Computed values

According to RPBE//rev-vdW-DF2, OH coadsorbed with acac on Ir(111) (acac preadsorbed at 3.1 nm⁻²) (1.61 nm² cell, acac: acetylacetonate) (remark: the same calculation in rev-vdW-DF2 missed its lab check on clean surfaces; the layer rearranges into a lower form than its reference; an adsorbed state may be short-lived; the layer has a lower arrangement that the search missed; the search may have missed a lower arrangement of the layer) has a reaction energy of formation from gaseous H₂O and gaseous H₂ of 0.88 eV.